Simulation summary

LaCoNiP$_2$, (100)-oriented film, thickness ≈ 8 Å, Y substituted for the outermost La by GGA-PBEsol => mean nearest-neighbour distance 2.337 Å, thickness d from the bottommost to the topmost atom 5.955 Å, nearest-neighbor distance between a substituted site and the rest of the film 2.922 Å
MgAl$_2$Se$_2$Te$_2$ (C2) by r2SCAN meta-GGA => mean atomic volume 29.2 Å^3/atom
zinc-blende indium phosphide (F-43m), $\mathrm{Re_{In}}$ center, on 1 of 16 sublattice sites by DFT-LDA => energy of substitution 2.23 eV
CuAu5Sn4 (I4), (110) surface, 5.9 Å film by r2SCAN meta-GGA => mean nearest-neighbour distance 2.687 Å, slab thickness between the outermost nuclei 4.310 Å, minimum nearest-neighbour distance 2.554 Å
W$_3$Ti$_5$Si$_8$ (Pmm2) by r²SCAN+D3(BJ) => density of states within about 0.4 eV of the Fermi energy 0.480 states/eV per atom
Hf$_5$RuRh$_4$, (110)-oriented film, thickness ≈ 9 Å, Ni substituted for the outermost Rh by HISS => density of states within about 0.2 eV of the Fermi energy 0.656 states/eV per atom
CaY$_4$Pt$_5$ (101) (P4/mmm), 13.5 Å thick layer by r2SCAN meta-GGA => density of states within about 0.2 eV of the Fermi energy 0.545 states/eV per atom
W$_3$VS$_7$Se (Pm), $\mathrm{Vac_{S}}^{0}$ center (site 2 of 7), simulation box of 24 atoms by r²SCAN+D3(BJ) => density of states within about 0.4 eV of the Fermi energy 0.307 states/eV per atom
TaTi$_2$C$_3$ (10-10) (P-3m1), 10.7 Å thick layer by r2SCAN meta-GGA => density of states within about 0.2 eV of the Fermi energy 0.255 states/eV per atom
LaGa$_2$Si$_2$ (P-3m1), $\mathrm{As_{Si}}$ center, on 1 of 18 sublattice sites by r²SCAN+SOC => energy of substitution -0.81 eV
Sc$_4$AuZn$_3$ (P4/mmm), $\mathrm{Li_{Zn}}$ center (site 3 of 3), on 1 of 12 sublattice sites by r²SCAN+SOC => energy of substitution 0.95 eV
AgIn5Sb (I4mm), (100) surface, 6.6 Å film by PET-OMat-S (machine-learned potential) (remark: doubtful: the cells may differ in a second way, such as a distortion that only some of them made, so their differences needn't come from the stated change) => surface energy per unit area 0.28 J m-2
Hf3TiN4 (Cmmm) by mBEEF => density of states within about 0.4 eV of the Fermi energy 0.380 states/eV per atom
HgGeSe (110) (Pmn2$_1$), 16.6 Å thick layer by HSE06 hybrid DFT => computed band-gap energy 0.24 eV
SrSn$_2$Te$_3$ (P-3m1) by OFR2 => computed band-gap energy 0.81 eV
TaCoNiSi3 (R3m) by GGA-PBEsol => formation energy -0.51 eV atom⁻¹